DFT results

Task: estimate the r2SCAN+rVV10 result for CsCuO (space group I4/mmm).
Answer: STH level depth 0.56 eV and self-trapping energy of the hole polaron 0.188 eV

Task: estimate the DFT-r2SCAN result for scandium(III) selenite (space group P63/m).
Answer: STH level depth 2.14 eV and self-trapping energy of the hole polaron 0.823 eV

Task: estimate the r2SCAN+rVV10 result for C12F12 (space group P63/m).
Answer: STH level depth 3.32 eV and self-trapping energy of the hole polaron 1.206 eV

Task: estimate the DFT-r2SCAN result for Mg3ZnO4 (space group Pm-3m).
Answer: STH level depth 1.09 eV and self-trapping energy of the hole polaron 0.10 eV

Task: estimate the DFT-r2SCAN result for β-trigermanium tetranitride.
Answer: STH level depth 0.90 eV and self-trapping energy of the hole polaron 0.286 eV

Q: What does DFT-r2SCAN give for potassium strontium orthovanadate (space group Pnma)?
A: The STH level depth is 2.25 eV, the self-trapping energy of the hole polaron is 0.76 eV and the depth of the self-trapped hole level on O is 2.25 eV.

Q: What does DFT-r2SCAN give for Rb2MgZnF6 (space group P4/mmm)?
A: The STH level depth is 2.88 eV and the self-trapping energy of the hole polaron is 1.12 eV.

Q: What does r2SCAN+rVV10 give for Ti(CO3)2 (space group P21/c)?
A: The STH level depth is 1.92 eV and the self-trapping energy of the hole polaron is 0.72 eV.

Task: estimate the DFT-r2SCAN result for Ba2Bi2O5 (space group P21/c).
Answer: STH level depth 1.05 eV and self-trapping energy of the hole polaron 0.38 eV

Task: estimate the DFT-r2SCAN result for Ho12Si5S28 (space group P1).
Answer: STH level depth 0.92 eV and self-trapping energy of the hole polaron 0.36 eV

Q: What does DFT-r2SCAN give for Hf7ZrO16 (space group P1)?
A: The STH level depth is 1.60 eV and the self-trapping energy of the hole polaron is 0.541 eV.

Task: estimate the DFT-r2SCAN result for KNaGeO3 (space group Pna21).
Answer: STH level depth 2.20 eV and self-trapping energy of the hole polaron 0.94 eV

Q: What does r2SCAN+rVV10 give for elpasolite Cs2NaSbCl6?
A: The STH level depth is 1.82 eV and the self-trapping energy of the hole polaron is 0.791 eV.

Task: estimate the DFT-r2SCAN result for wolframite-type ScTaO4 (space group P2/c).
Answer: STH level depth 1.75 eV and self-trapping energy of the hole polaron 0.593 eV

Q: What does DFT-r2SCAN give for Mg2CdS3 (space group Fdd2)?
A: The STH level depth is 1.22 eV and the self-trapping energy of the hole polaron is 0.05 eV.

Q: What does DFT-r2SCAN give for barium carbonate (space group R3m)?
A: The STH level depth is 1.77 eV and the self-trapping energy of the hole polaron is 0.713 eV.

Q: What does DFT-r2SCAN give for Sr3CaCl4F4 (space group P4mm)?
A: The STH level depth is 3.08 eV and the self-trapping energy of the hole polaron is 1.24 eV.

Task: estimate the r2SCAN+rVV10 result for Sr2CuO2Cl (space group R-3m).
Answer: STH level depth 1.07 eV and self-trapping energy of the hole polaron 0.49 eV

Task: estimate the DFT-r2SCAN result for Cd2BeO3 (space group Cmc21).
Answer: STH level depth 0.61 eV and self-trapping energy of the hole polaron 0.081 eV

Q: What does DFT-r2SCAN give for NaNdO2 (space group I41/amd)?
A: The STH level depth is 1.03 eV and the self-trapping energy of the hole polaron is 0.346 eV.

Q: What does DFT-r2SCAN give for Ga7AlO12 (space group P-1)?
A: The STH level depth is 1.80 eV and the self-trapping energy of the hole polaron is 0.625 eV.

Q: What does DFT-r2SCAN give for YPS (space group P21/m)?
A: The STH level depth is 2.53 eV and the self-trapping energy of the hole polaron is 1.05 eV.

Task: estimate the DFT-r2SCAN result for Ba3GeO5 (space group I4/mcm).
Answer: STH level depth 1.36 eV, self-trapping energy of the hole polaron 0.57 eV and depth of the self-trapped hole level on O 1.36 eV

Task: estimate the DFT-r2SCAN result for dipotassium dimolybdate (space group P-1).
Answer: STH level depth 2.56 eV, self-trapping energy of the hole polaron 0.92 eV and depth of the self-trapped hole level on O 2.56 eV

Task: estimate the DFT-r2SCAN result for Sm3AuO6 (space group P-1).
Answer: STH level depth 1.07 eV and self-trapping energy of the hole polaron 0.43 eV

Q: What does DFT-r2SCAN give for calcium ferrite-type CaAl2O4 (space group Pnma)?
A: The STH level depth is 2.09 eV and the self-trapping energy of the hole polaron is 0.731 eV.

Task: estimate the r2SCAN+rVV10 result for Li2MgZrO4 (space group Imm2).
Answer: STH level depth 2.20 eV and self-trapping energy of the hole polaron 0.77 eV

Q: What does DFT-r2SCAN give for Sr3Al3N5 (space group P-1)?
A: The STH level depth is 0.68 eV and the self-trapping energy of the hole polaron is 0.25 eV.

Task: estimate the DFT-r2SCAN result for hexagonal magnesium boronitride.
Answer: STH level depth 0.84 eV and self-trapping energy of the hole polaron 0.23 eV

Q: What does r2SCAN+rVV10 give for BiSc3S6 (space group P21/m)?
A: The STH level depth is 0.74 eV and the self-trapping energy of the hole polaron is 0.03 eV.

Q: What does DFT-r2SCAN give for AgBi5Nb4O18 (space group Cm)?
A: The STH level depth is 1.49 eV and the self-trapping energy of the hole polaron is 0.69 eV.

Q: What does DFT-r2SCAN give for PbTi2O5 (space group Pmmn)?
A: The STH level depth is 1.37 eV and the self-trapping energy of the hole polaron is 0.49 eV.